First-principles data

formula; system; theory; remark; core-level Zn 2p3/2 binding-energy shift (relative to Zn bonded to 2 Cl in gaseous ZnCl2) [eV]; initial-state part of the Zn 2p3/2 shift (relative to Zn bonded to 2 Cl in gaseous ZnCl2) [eV]; final-state (screening) part of the Zn 2p3/2 shift (relative to Zn bonded to 2 Cl in gaseous ZnCl2) [eV]
pristine am-InGaZnO₄ surface; Zn atom (bonded to 2 Cl, and to 2 O of the surface) of intact adsorbed ZnCl2, surface coverage 0.86 nm⁻²; r²SCAN ΔSCF on r²SCAN+rVV10 geometries; "not checked against measurements; one small patch, and a learned potential made the glass"; -2.36; -1.08; -1.28